First-principles data

When Co2Ag2Rh3 (Cm) is calculated with DFT (PBEsol), the ⟨d⟩ from the Rh site to its 12 NNs is 2.702 angstrom.
When AgCu2Sn5 (Cm) is calculated with DFT (r2SCAN), the ΔH_f is 0.16 eV atom⁻¹.
When MnRuBr6 (C2/m) (-2.4% (010) biaxial strain) is calculated with rev-vdW-DF2, the electronic density of states near the Fermi level (within about 0.2 eV) is 0.767 states/eV per atom, the spin polarisation of the electronic states near the Fermi level is -13.68 %, the highest spin moment of any atom is 3.821 μ_B, the strain energy per atom is 6.526 meV per atom and the average in-plane stress (tensile positive) is -1.703 GPa.
When Hg5Cu3 (P4/mmm) is calculated with DFT (LDA) (remark: doubtful: it relaxed to a cell whose proportions differ from the given one's by over 8%), the ΔH_f is 0.11 eV atom⁻¹.